Crystal & System & Functional & Minimum Ta-Ta distance [angstrom] & Minimum Ta-Cu internuclear distance [angstrom] & q_Bader(Ta solute) [e] & Expansion normal to the boundary relative to the clean boundary [angstrom] \\
\hline
Ta at the Σ11 (332)[1-10] symmetric tilt grain boundary in fcc Cu & occupying Cu lattice sites, 3.34 solutes per nm² & r2SCAN & 2.53 & 2.67 & 0.84 & 0.12 \\